DFT-r2SCAN predicts that Cl substituting for Al at the metastable form of the coincidence interface of Al3Sc(111) with N-terminated wurtzite AlN(000-1) (one impurity atom per 1.16 nm², near-coincidence match of 4:13 surface cells, in-plane rotation 13.9°, misfit accommodated by straining AlN 3.2% and 3.2%) (remark: this method missed its lab check; an idealized interface, with no sites tried inside the AlN; the clean interface may be only metastable; the fracture surfaces are metastable; the conductor would break within itself first; includes a transfer of charge that parted faces wouldn't have) has a free-surface minus interface segregation energy per solute atom (Rice-Wang, negative = embrittling), with the solute on the AlN fracture surface of 0.39 eV and a solute effect on work of separation, ΔW_sep per unit area, solute on the AlN cleavage surface of 0.05 J/m^2. DFT-PBEsol gives W-segregated Ru(0001)/TaN(0001) coincidence interface, with TaN in the WC prototype and Ta-terminated (one impurity atom per 1.01 nm², near-coincidence match of 16:13 surface cells, in-plane rotation 13.9°, misfit accommodated by straining TaN 2.2% and 2.2%) (remark: the same calculation in r2SCAN missed its lab check; an idealized interface, with no sites tried inside the TaN; the conductor would break within itself first) a free-surface minus interface segregation energy per solute atom (Rice-Wang, negative = embrittling), with the solute on the Ru fracture surface of -0.29 eV. RPBE gives Sn solute atom in the Σ7 (321)/[-111] symmetric tilt GB in face-centred cubic Au (one segregated atom for every 0.95 nm² of boundary) (remark: only its sign in r2SCAN was checked against measurements) a free-surface minus interface segregation energy per solute atom (Rice-Wang, negative = embrittling), with the most stable site on either fracture surface of -0.41 eV. DFT-r2SCAN gives titanium substituted for scandium at the symmetrical Σ11 (113)[1-10] tilt boundary in Al3Sc with the L1_2 structure (one segregated atom for every 1.11 nm² of boundary) (remark: not checked against measurements) a free-surface minus interface segregation energy per solute atom (Rice-Wang, negative = embrittling), with the most stable site on either fracture surface of 0.03 eV, a change in ideal work of separation per area, solute in its most stable free-surface site on either side of 0.00 J/m^2 and an E_seg^FS (substitutional in bulk Al3Sc → lowest-energy site on either fracture surface, negative = bound) of -0.15 eV.